When Pd₇IrSm₈Sb₁₆ (I4̄m2) is calculated with DFT-r2SCAN, the compression modulus is 74 GPa. We ran DFT-r2SCAN on interstitial S in cubic perovskite SrTaO3 (Pm-3m) and found that its net cell magnetic moment change ΔM for one added S atom is 0.00 μB. We ran r²SCAN+U on Co₂As₂O₅ (P1̄) and found that its shear modulus is 28 GPa and its E is 69 GPa. We ran DFT-HSE06 on Li16Mn7MoTe8O48 (R3) and found that its net magnetic moment μ is 0.29 μB per atom. We ran DFT-r2SCAN on Ag₂PtY₃ (P4/mmm) and found that its volume per atom is 22.9 Å³ per atom. We ran DFT-r2SCAN on interstitial Be in pyrochlore Ru₂Lu₂O₇ (remark: may include the filling of a band) and found that its Be binding energy (one added atom) is 0.86 eV. We ran DFT-r2SCAN on NiMg₆O₈ (Fm3̄m) and found that its density is 3.82 g/cm³, its energy above the lowest-energy combination of other phases is -39 meV per atom and its cohesive energy is 5.11 eV/atom. We ran G₀W₀@r²SCAN, before the exciton on SnSr₂₄Ge₇O₄₀ (Imm2) and found that its calculated fundamental gap from G0W0 without electron–hole interaction is 4.99 eV.